Calculated properties

rev-vdW-DF2 on r2SCAN+rVV10 geometries run on one Cd atom on a free-standing trigonal-prismatic (1H) WS2 monolayer lacking one S atom in the upper face and the S atom directly beneath it (remark: not checked against measurements) finished: barrier to pass through the sheet from where it lands = 5.37 eV
r2SCAN+rVV10 run on one Ga atom on free-standing monolayer h-BN with a single N vacancy (remark: not checked against measurements) finished: barrier to pass through the sheet from where it lands (from above) = 3.39 eV, barrier to pass through the sheet from where it lands (from below) = 3.39 eV
RPBE on rev-vdW-DF2 geometries run on one Ni atom on a free-standing trigonal-prismatic (1H) TaS2 monolayer lacking one S atom in the upper face and the S atom directly beneath it (remark: not checked against measurements) finished: barrier to pass through the sheet from where it lands = 1.06 eV
r2SCAN+rVV10 run on one Ni atom on free-standing monolayer 1T-PtS2 with one S vacancy in the upper face (remark: not checked against measurements; assumes that the spin changes freely) finished: barrier to pass through the sheet from where it lands (from above) = 2.33 eV, barrier to pass through the sheet from where it lands (from below) = 1.30 eV
rev-vdW-DF2 on r2SCAN+rVV10 geometries run on one Fe atom on free-standing graphene with a single C vacancy (remark: not checked against measurements; an electronic state is unsure; leaving the opening costs more) finished: barrier to pass through the sheet from where it lands = 2.64 eV
HSE06+rVV10 on r2SCAN+rVV10 geometries run on single Pt atom on freestanding 1H-MoS2 monolayer with one S vacancy in the top S layer (remark: not checked against measurements; assumes that the spin changes freely) finished: barrier to pass through the sheet from where it lands (from above) = 5.45 eV, barrier to pass through the sheet from where it lands (from below) = 2.64 eV
HSE06+rVV10 on r2SCAN+rVV10 geometries run on one Pt atom on free-standing graphene with a divacancy whose 4 rim atoms are replaced by N and O in turn (remark: not checked against measurements; a trap on the path costs more to leave; leaving the opening costs more; this method shows no barrier at that structure) finished: barrier to pass through the sheet from where it lands = -0.02 eV
rev-vdW-DF2 on r2SCAN+rVV10 geometries run on W (single atom) / free-standing pristine hexagonal SiO2 bilayer (remark: not checked against measurements; the top is a crossing of two electronic states; a lower site may be missing; a trap on the path costs more to leave; assumes that the spin changes freely) finished: barrier to pass through the sheet from where it lands = 1.09 eV
HSE06+rVV10 on r2SCAN+rVV10 geometries run on lone manganese (Mn) atom on free-standing pristine monolayer h-BN, lattice stretched 4% in both in-plane directions (remark: not checked against measurements; assumes that the spin changes freely) finished: barrier to pass through the sheet from where it lands = 5.52 eV
RPBE on r2SCAN+rVV10 geometries run on isolated Fe atom on a suspended pristine 1H-MoS2 monolayer (remark: not checked against measurements) finished: barrier to pass through the sheet from where it lands = 2.48 eV
RPBE on r2SCAN+rVV10 geometries run on one Hf adatom on free-standing monolayer 1H-MoS2 with one Mo replaced by Nb (remark: not checked against measurements; a trap on the path costs more to leave; assumes that the spin changes freely) finished: barrier to pass through the sheet from where it lands = 3.19 eV
HSE06+rVV10 on r2SCAN+rVV10 geometries run on one Mn atom on a free-standing trigonal-prismatic (1H) WSe2 monolayer lacking one Se atom in the upper face and the Se atom directly beneath it (remark: not checked against measurements; assumes that the spin changes freely) finished: barrier to pass through the sheet from where it lands = 3.34 eV
r2SCAN+rVV10 run on lone ruthenium adatom on suspended monolayer graphene with a subnanometre one-ring pore (six C atoms removed) whose 6 edge atoms are each capped by one hydrogen atom (remark: not checked against measurements; a lower path may be missing; an electronic state is unsure; a trap on the path costs more to leave) finished: barrier to pass through the sheet from where it lands = 0.91 eV
rev-vdW-DF2 on r2SCAN+rVV10 geometries run on isolated Zn atom on suspended graphene with a 555-777 reconstructed double vacancy (remark: not checked against measurements) finished: barrier to pass through the sheet from where it lands = 5.29 eV
r2SCAN+rVV10 run on single Ir atom on freestanding pristine monolayer 1T-TiS2 (remark: not checked against measurements) finished: barrier to pass through the sheet from where it lands = 1.34 eV, barrier to pass through the sheet from its deepest site = 1.44 eV
rev-vdW-DF2 on r2SCAN+rVV10 geometries run on one In atom on free-standing pristine monolayer GaSe (remark: not checked against measurements) finished: barrier to pass through the sheet from where it lands = 2.37 eV